Computed values

Within DFT-LDA, Zr2ZnAl3 (space group P63/mmc) is found to have a formation energy of -0.52 eV atom⁻¹.
Within Meep, on r²SCAN with the gap of HSE06, As2 K4 Zn1 (space group R-3m) is found to have a wire-grid polarizer extinction ratio at 193 nm of 13.0 dB and a transmittance of the wire-grid polariser at a wavelength of 193 nm of 24 %.
Within DFT (r2SCAN), C1 Ga1 Hf2 (space group P6_3/mmc) is found to have a theoretical density of 11.24 g cm⁻³, an energy above the convex hull of competing phases of 20 meV atom⁻¹, a cohesive energy of 6.64 eV atom⁻¹ and a DOS(E_F) of 0.25 per eV per atom.
The (100) face of orthorhombic Sc2W3O12 was studied in DFT (r2SCAN), where its ionization energy equals 8.49 eV.
Within r²SCAN+U, O6 Sc3 V1 (space group Ia-3) is found to have a theoretical density of 4.06 g cm⁻³ and an energy above the convex hull of competing phases of 14 meV atom⁻¹.
O4 S3 Tb4 (space group Amm2) was studied in r²SCANh (remark: 4f levels left out), where its calculated E_g (direct) equals 3.10 eV and its bandgap calculated with spin–orbit coupling (SOC) equals 3.10 eV.
Al3 Ca1 Pd3 Y2 (space group Amm2) (element: Al) was studied in a learned potential, harmonic, on a structure that the potential relaxed and DFT didn't, where its lowest Γ-point optical phonon frequency from a machine-learned potential (negative if imaginary) equals 87 cm⁻¹, its highest Γ-point phonon frequency without LO-TO splitting (machine-learning potential) equals 276 cm⁻¹, its phonon ω_min over cell-doubling q (ML potential, < 0 if imaginary) equals 53 cm⁻¹, its largest imaginary phonon frequency from a machine-learning potential (given as negative, 0 if none) equals 0 cm⁻¹, its maximum phonon frequency (machine-learning potential) equals 281 cm⁻¹ and its ⟨ω_ph⟩ (ML potential) equals 158 cm⁻¹.
Within DFT (r2SCAN), Ba4Bi3O11 (space group Amm2) is found to have a minimum ħω_p over polarizations of 0.30 eV, a ratio of the second-largest to the largest principal plasma energy of 0.98, a flat-surface absorptance averaged over the solar spectrum of 82 %, a visible light transmittance of a film 10 nm thick of 75 %, a plasmonic figure of merit −ε′/ε″ at 633 nm of 0.00 and a reflectivity at 633 nm of 16 %.